Calculated properties

With optB86b-vdW, we obtain for MgPtI6 (P312) a decomposition energy (negative if stable) of 2 meV per atom.
Calculations on CsBaP (P4/nmm) with r2SCAN+rVV10 yield a decomposition energy (negative if stable) of 49 meV per atom.
Calculations on NaCaTaS4 (Pnma) with r2SCAN+rVV10 yield a decomposition energy (negative if stable) of 25 meV per atom.
With vdW-DF3-opt2, we obtain for KF5 (Fmm2) a decomposition energy (negative if stable) of 5 meV per atom.
Calculations on Na2SiN2 (Pbcn) with r2SCAN yield a decomposition energy (negative if stable) of -23 meV per atom.
Calculations on LaAu3 (Pmmn) with r2SCAN+rVV10 yield a decomposition energy (negative if stable) of 40 meV per atom and a density of states at the Fermi level of 0.27 per eV per atom.
Calculations on LiSbS2 (C2/m) with r2SCAN+rVV10 yield a decomposition energy (negative if stable) of 8 meV per atom.
Calculations on Ra2P2S6 (P-1) with r2SCAN+rVV10 yield a decomposition energy (negative if stable) of -63 meV per atom.